{"formula": "HfO₂ (amorphous, initially bare) after HCl adsorption to a surface coverage of 0.8 per square nanometer", "case": "reaction HCl(g) → HCl(surface, split or whole), simulation cell with a 1.20 nm² cross-section parallel to the surface", "xc": "RPBE//r2SCAN+rVV10", "remark": "not checked against measurements; one patch of a glass that a learned potential made", "average ΔE of reaction over the coverage range from zero to the present coverage [eV]": -1.83}